Calculated properties

At the SCAN+rVV10 level, Cs5AuO2Te (P4/mmm) (remark: doubtful) shows a hole mass (harmonic mean over directions) of 1.919 m_e.